Calculated properties

A copper dopant on a gallium site in monoclinic Ga2O3 (charge +1, spin 3/2, on the Ga site with 6 O at a mean 2.00 Å, about Cs symmetry, nucleus: Ga with 4 O at 1.81 to 1.93 Å, 3.48 Å from the atom with the most spin, mean of 2 alike) was studied in PBEsol on HSE06 geometries (remark: not a gapped ground state in this method), where its CQ(⁶⁹Ga) equals 30.9 MHz and its local spin population from Voronoi analysis equals 0.000 electrons.